First-principles data

* trigonal Y6Al2SiS14 [P3]: DFT (r2SCAN) bulk modulus 67 GPa
* trigonal Ti3VAl2N2 [P3m1]: DFT (r2SCAN) bulk modulus 163 GPa
* orthorhombic CaAuIn [Pnma]: DFT (r2SCAN) bulk modulus 65 GPa
* tetragonal Tb4P3S [I4/mmm]: r2SCAN+rVV10 bulk modulus 98 GPa